hexagonal boron nitride, B-site Al (Al_B), at the measured lattice, charge -1, spin 1/2, about Cs symmetry, nucleus: N with 3 B at 1.43 to 1.49 Å, 1.49 Å from the atom with the most spin, mean of 2 alike
functional: HSE06
remark: this charge is never the stable one
nitrogen-14 hyperfine interaction tensor eigenvalue closest to zero: 7.73 MHz
¹⁴N HFC principal value Aii (second largest in magnitude): 8.00 MHz
principal ¹⁴N hyperfine coupling constant of largest magnitude: 14.2 MHz
core spin-polarisation contribution to the ¹⁴N Fermi contact term: -1.59 MHz

wurtzite AlN in P63mc, Ca on Al's site next to Ge on Al's site, charge -1, spin 1/2, about C1 symmetry, nucleus: N with 3 Al at 1.86 to 1.87 Å and 1 Ge at 1.97 Å, 1.97 Å from the atom with the most spin
functional: HSE06
remark: this charge is never the stable one
nitrogen-14 hyperfine interaction tensor eigenvalue closest to zero: 62.7 MHz
¹⁴N HFC principal value Aii (second largest in magnitude): 62.9 MHz
principal ¹⁴N hyperfine coupling constant of largest magnitude: 84.0 MHz
core spin-polarisation contribution to the ¹⁴N Fermi contact term: -6.00 MHz